rev-vdW-DF2 predicts that atomic H adsorbed on Al-terminated RuAl(100) precovered with 14.9 Al per nm² (1.07 nm² cell) (remark: the layer is metastable) has a shortest H-Al distance (adsorbate H, surface Al) of 1.59 Å.

rev-vdW-DF2 gives atomic H adsorbed on Al-terminated γ-TiAl(110) precovered with 21.2 F per nm² (1.37 nm² cell) (remark: the surface itself rearranges; the layer rearranges into a lower form than its reference; an adsorbed state may be short-lived; may include a further rebuilding of the surface; the layer is metastable) a shortest H-Al distance (adsorbate H, surface Al) of 1.55 Å.

r2SCAN+rVV10 predicts that SiHMe3 adsorbed on bare Al(111) (coverage 0.91 per nm², intact) has a shortest adsorbate–surface H–Al distance of 2.01 Å and a largest Si-H bond length change, adsorbed minus free molecule of 0.029 Å.